Calculated properties

1. gas-phase dissociative ionization e⁻ + ZnCl2(OMe2) → ZnCl(OMe2)⁺ + Cl + 2 e⁻: ωB97M-V//ωB97X-D3(BJ) (remark: not checked against measurements) thermochemical threshold at 0 K 10.93 eV
2. Cl⁻ production by DEA to gas-phase SiHFCl$_{2}$ with SiHFCl as the neutral fragment: ωB97M-V//ωB97X-D3(BJ) (remark: not checked against measurements) thermochemical threshold at 0 K 1.35 eV
3. the gas-phase dissociative electron attachment e⁻ + RuCl2Br → RuClBr⁻ + Cl: ωB97M-V//ωB97X-D3(BJ) (remark: not checked against measurements) thermochemical threshold at 0 K -0.44 eV
4. Cl⁻ + In(OH$_{2}$)⁺ ion-pair channel of gas-phase InCl(OH$_{2}$) under electron impact: r2SCAN-D4//ωB97X-D3(BJ) (remark: not checked against measurements) thermochemical threshold at 0 K 6.24 eV
5. the gas-phase dissociative ionization e⁻ + MoO2Cl2(NMe3) → MoO2Cl2 + NMe3⁺ + 2 e⁻: B2GP-PLYP-D3(BJ)//ωB97X-D3(BJ) (remark: not checked against measurements) thermochemical threshold at 0 K 8.71 eV
6. the gas-phase dissociative ionization e⁻ + BMe(OMe)2 → B(OMe)2⁺ + CH3 + 2 e⁻: ωB97M-V//ωB97X-D3(BJ) (remark: not checked against measurements) thermochemical threshold at 0 K 10.47 eV
7. gas-phase dissociative electron attachment e⁻ + SiH2Et → SiHEt⁻ + H: r2SCAN-D4//ωB97X-D3(BJ) (remark: not checked against measurements) thermochemical threshold at 0 K 2.09 eV
8. gas-phase dissociative electron attachment e⁻ + BH2Me → BHMe + H⁻: PBE0-D3(BJ)//ωB97X-D3(BJ) (remark: not checked against measurements) thermochemical threshold at 0 K 3.67 eV
9. gas-phase dissociative electron attachment e⁻ + PH2(NEt2) → PH(NEt2)⁻ + H: CCSD(T)//ωB97X-D3(BJ) (remark: not checked against measurements) thermochemical threshold at 0 K 2.32 eV
10. ionizing collision of an electron with a free SnHCl$_{2}$ molecule producing SnHCl + Cl⁺ + 2e: CCSD(T)//ωB97X-D3(BJ) (remark: not checked against measurements) thermochemical threshold at 0 K 15.28 eV
11. the gas-phase dissociative electron attachment e⁻ + ZnMe(OMe) → Zn(OMe) + CH3⁻: ωB97M-V//ωB97X-D3(BJ) (remark: not checked against measurements) thermochemical threshold at 0 K 3.20 eV
12. gas-phase dissociative ionization e⁻ + Se(OEt)2 → Se(OEt)⁺ + OEt + 2 e⁻: ωB97M-V//ωB97X-D3(BJ) (remark: not checked against measurements; a structure keeps a stray imaginary mode) thermochemical threshold at 0 K 10.89 eV
13. ionizing collision of an electron with a free Ti(GeH$_{3}$)Cl$_{3}$ molecule producing Ti(GeH$_{3}$)Cl$_{2}$ + Cl⁺ + 2e: ωB97M-V//ωB97X-D3(BJ) (remark: not checked against measurements) thermochemical threshold at 0 K 17.06 eV
14. dissociative electron ionisation of an isolated ZrCl molecule (products: Zr, Cl⁺, 2 e⁻): CCSD(T)//ωB97X-D3(BJ) (remark: not checked against measurements; a ground state's spin is unsure; an atom's spin-orbit lowering may be too small) thermochemical threshold at 0 K 17.38 eV
15. Cl⁻ production by DEA to gas-phase FeCl$_{2}$(CO)$_{4}$ with FeCl(CO)$_{4}$ as the neutral fragment: ωB97M-V//ωB97X-D3(BJ) (remark: not checked against measurements) thermochemical threshold at 0 K -0.83 eV
16. gas-phase formation of the bare Sb⁺ ion via e⁻ + Sb(NH$_{2}$) → Sb⁺ + NH$_{2}$ + 2e⁻: B2GP-PLYP-D3(BJ)//ωB97X-D3(BJ) (remark: not checked against measurements; a ground state's spin is unsure; an atom's spin-orbit lowering may be too small) thermochemical threshold at 0 K 10.93 eV
17. Br atom elimination from GeBrI$_{3}$ upon gas-phase electron capture to leave the GeI$_{3}$⁻ anion: PBE0-D3(BJ)//ωB97X-D3(BJ) (remark: not checked against measurements) thermochemical threshold at 0 K -0.78 eV
18. Br⁻ + BCl$_{2}$⁺ ion-pair channel of gas-phase BCl$_{2}$Br under electron impact: B2GP-PLYP-D3(BJ)//ωB97X-D3(BJ) (remark: not checked against measurements) thermochemical threshold at 0 K 8.28 eV
19. gas-phase dissociative electron attachment e⁻ + LaCl2(NEtMe) → LaCl2 + NEtMe⁻: r2SCAN-D4//ωB97X-D3(BJ) (remark: not checked against measurements) thermochemical threshold at 0 K 3.04 eV
20. the gas-phase dissociative ionization e⁻ + LuH3 → LuH2 + H⁺ + 2 e⁻: CCSD(T)//ωB97X-D3(BJ) (remark: not checked against measurements) thermochemical threshold at 0 K 16.69 eV
21. Pt(CO)$_{3}$⁻ + CO channel of dissociative attachment to Pt(CO)$_{4}$ in the gas phase: ωB97M-V//ωB97X-D3(BJ) (remark: not checked against measurements) thermochemical threshold at 0 K -0.54 eV
22. gas-phase dissociative ionization e⁻ + BMe2(NEt2) → BMe(NEt2)⁺ + CH3 + 2 e⁻: r2SCAN-D4//ωB97X-D3(BJ) (remark: not checked against measurements) thermochemical threshold at 0 K 9.50 eV
23. gas-phase dissociative electron attachment e⁻ + MgH(NEtMe) → Mg(NEtMe) + H⁻: CCSD(T)//ωB97X-D3(BJ) (remark: not checked against measurements) thermochemical threshold at 0 K 2.28 eV
24. gas-phase ion-pair formation e⁻ + WO2(NMe2)2 → WO(NMe2)2⁺ + O⁻ + e⁻: r2SCAN-D4//ωB97X-D3(BJ) (remark: not checked against measurements) thermochemical threshold at 0 K 12.07 eV
25. gas-phase dissociative ionization e⁻ + WOCl4(SMe2) → WOCl3(SMe2) + Cl⁺ + 2 e⁻: B2GP-PLYP-D3(BJ)//ωB97X-D3(BJ) (remark: not checked against measurements) thermochemical threshold at 0 K 15.41 eV
26. the gas-phase dissociative ionization e⁻ + MnO(OH) → Mn(OH)⁺ + O + 2 e⁻: PBE0-D3(BJ)//ωB97X-D3(BJ) (remark: not checked against measurements) thermochemical threshold at 0 K 11.56 eV
27. gas-phase dissociative electron attachment e⁻ + TaCl5(SMe2) → TaCl5⁻ + Me2S: ωB97M-V//ωB97X-D3(BJ) (remark: not checked against measurements) thermochemical threshold at 0 K -1.79 eV
28. NbCl⁺ + O + 2e⁻ channel in electron ionization of gaseous NbOCl: r2SCAN-D4//ωB97X-D3(BJ) (remark: not checked against measurements) thermochemical threshold at 0 K 14.84 eV
29. the gas-phase dissociative electron attachment e⁻ + CH2Ph → Ph + CH2⁻, parent molecule: benzyl radical: r2SCAN-D4//ωB97X-D3(BJ) (remark: not checked against measurements) thermochemical threshold at 0 K 4.53 eV
30. gas-phase dissociative ionization e⁻ + MoCl2(OMe) → MoCl2⁺ + OCH3 + 2 e⁻: PBE0-D3(BJ)//ωB97X-D3(BJ) (remark: not checked against measurements) thermochemical threshold at 0 K 12.35 eV
31. ionizing collision of an electron with a free RuOCl molecule producing RuO + Cl⁺ + 2e: r2SCAN-D4//ωB97X-D3(BJ) (remark: not checked against measurements; a ground state's spin is unsure) thermochemical threshold at 0 K 16.75 eV
32. gas-phase dissociative electron attachment e⁻ + SiHMe(OEt) → SiMe(OEt) + H⁻: ωB97M-V//ωB97X-D3(BJ) (remark: not checked against measurements) thermochemical threshold at 0 K 1.36 eV